## F-Si(100)(2×1) with one Si-F bond on each dimer atom, recoil ejection of SiF from the surface, SiF with 3 Si-Si bonds to the surface given 8.553 eV of translational energy straight out along the normal, its Si starting 1.51 Å under the highest atom, single run in a 1.18 nm² cell at 0 K
r2SCAN molecular dynamics results
displacement of the most displaced slab atom as the departing SiF clears the surface: 1.26 Å